DFT results

With DFT (PBE), we obtain for monoclinic Ti5Nb2N7 (space group C2/m) (+1.5% equibiaxial strain in (010)) a lattice constant a of 10.25 Å, a cell length b of 3.006 Å, a unit-cell parameter c of 9.261 Å, a density ρ of 6.119 g/cc, an avg. NN distance rNN of 2.135 Å and a min. N–1NN distance of 2.111 Å. With GFN1-xTB (tight binding), we obtain for rhombohedral Ti4VN5 (space group R-3m) a lowest optical phonon frequency at Γ (imaginary shown as negative) of 94.18 1/cm. With revPBE, we obtain for orthorhombic NaLaZr2O6 (space group Cmmm) an average volume per atom of 14.2 Å3/atom. With r2SCAN meta-GGA, we obtain for monoclinic VW2MoSi8 (space group P2/m) (+1% equibiaxial strain in (010)) an average volume per atom of 13.4 Å3/atom. With DFT (PBE), we obtain for monoclinic TiSi3O8 (space group P2/m) a conduction-band effective mass of 1.10 m_e. Calculations on an isolated sheet of Bi4SeTe5 (+3.6% in-plane uniaxial strain perpendicular to the shortest lattice vector, other dimensions fixed) with HSE06@PBE yield a calculated min. direct gap of 1.561 eV. Calculations on trigonal CuCd2ZnO4 (space group P3m1) with DFT (PBEsol) yield a density ρ of 6.368 g/cc, an avg. NN distance rNN of 2.034 Å, a lattice constant a of 3.354 Å, a unit-cell parameter c of 11.18 Å and a Cu-site bond length averaged over the 4 nearest neighbours of 1.979 Å. With DFT (PBEsol), we obtain for monoclinic SiCO4 (space group P2) (-1.2% equibiaxial strain in (010)) a calculated bandgap energy of 6.54 eV.